* cubic IrRh3(111) surface in No. 221, 4.4 Å thin film: optB88-vdW (remark: doubtful: it includes the strain energy of another functional's geometry) surface energy γ 2.32 J/m^2
* RhCo5Al6 in P4/mmm, In substituting for Al (site 1 of 3), 1 in 24: r2SCAN cell length a 2.867 Å, length of lattice vector c 17.16 Å, average distance from the dopant site to its 8 nearest neighbors 2.540 Å, lattice volume change on a per-atom basis 1.322 %
* rhombohedral InGa2B2P5(11-20) surface in No. 160, 7.3 Å thin film: r²SCAN+D3(BJ)-ATM calculated direct gap Eg,dir 1.112 eV
* trigonal Pd2In3 in No. 164, Pb at the In position (PbIn) (6-fold site), sublattice concentration 1/18: r2SCAN density of electronic states g(E) within roughly 0.4 eV on either side of the Fermi level 0.276 states/eV per atom
* monoclinic Ca2Mg3Au2Ga in No. 8: r²SCAN+SOC density of electronic states g(E) within roughly 0.4 eV on either side of the Fermi level 0.445 states/eV per atom
* Pt3Se4Te2, neutral Se vacancy (VSe) (site 1 of 4) in a sheet, 27 atoms per supercell: HISS (remark: doubtful: this k-mesh is coarse for a metal) work function φ 5.00 eV
* orthorhombic Mg3Ga13 in No. 38, Zn at the Ga position (ZnGa) (site 3 of 7), sublattice concentration 1/26: HSE06 energy of substitution 0.06 eV
* UPS in P4/nmm, neutral S vacancy, 24-atom cell, from the pure elements: r2SCAN (remark: doubtful: it includes the strain energy of another functional's geometry) E_f 4.23 eV
* tetragonal CaIrNiP2 in No. 119, As at the P position (AsP), sublattice concentration 1/10: r2SCAN cell length a 4.014 Å, length of lattice vector c 9.598 Å, average distance from the dopant site to its 5 nearest neighbors 2.493 Å, lattice volume change on a per-atom basis 2.369 %
* metallic lithium (Li), slab cut parallel to the (0001) plane, ~15 Å thick, outermost Li replaced by Mn: TASK total magnetic moment per atom 1.54 μ_B/atom
* orthorhombic disodium peroxide (NaO) in No. 64, (110) surface plane, 8.6 Å thin film: PBEsol+D3 valence band maximum below the vacuum level 2.82 eV
* monoclinic Ge5Si in No. 12: r2SCAN reciprocal of the direction-averaged inverse hole effective mass 0.089 m_0
* tetragonal RhSn2 in No. 140, Si at the Rh position (SiRh), sublattice concentration 1/8: PBEsol (remark: doubtful) energy of substitution 2.19 eV
* hexagonal ScCr6Ge6(10-11) surface in No. 191, 11.5 Å thin film: HISS (remark: doubtful: the cells may be in different spin or electronic states, so their differences needn't come from the stated change) density of electronic states g(E) within roughly 0.2 eV on either side of the Fermi level 0.355 states/eV per atom
* tetragonal TaMnRh6 in No. 123: PBEsol+SOC total magnetic moment per atom 0.37 μ_B/atom
* rhombohedral BaCu2Si in No. 166, Ni at the Cu position (NiCu), sublattice concentration 1/16: HSE06 density of electronic states g(E) within roughly 0.4 eV on either side of the Fermi level 0.321 states/eV per atom
* monoclinic Sr2Zn2In3Ga3 in No. 5: PET-OMat-S (machine-learned potential) incompressibility 37 GPa
* rhombohedral BaMg2Au in No. 160, Cd at the Au position (CdAu), sublattice concentration 1/8: r²SCAN+D3(BJ)-ATM density of electronic states g(E) within roughly 0.4 eV on either side of the Fermi level 0.696 states/eV per atom
* tetragonal Sr2YCu3O6 in No. 123: BEEF-vdW (remark: doubtful: it includes the strain energy of another functional's geometry) ΔHf -1.96 eV atom⁻¹
* orthorhombic Mg3NiO4 in No. 65, neutral Mg vacancy (VMg) (site 1 of 2), 32 atoms per supercell: AK13 total spin magnetic moment of the cell 6 μB, maximum local spin moment 1.445 μB
* tetragonal TiAu2 in No. 139, Mg at the Au position (MgAu), sublattice concentration 1/18: SevenNet-0 (machine-learned potential) energy of substitution 0.20 eV
* trigonal LaCu2P2(10-11) surface in No. 164, 12.1 Å thin film: HISS (remark: doubtful: it includes the strain energy of another functional's geometry) surface energy γ 0.56 J/m^2
* tetragonal MnCo2Ga4 in No. 123, neutral interstitial B atom (B_i), 28 atoms per supercell: r2SCAN density of electronic states g(E) within roughly 0.4 eV on either side of the Fermi level 0.455 states/eV per atom, maximum local spin moment 3.225 μB
* Sc3Co2Ga in P4/mmm: HSEsol density of electronic states g(E) within roughly 0.4 eV on either side of the Fermi level 0.323 states/eV per atom, electron spin polarization in an energy window around EF 27.69 %, maximum local spin moment 1.493 μB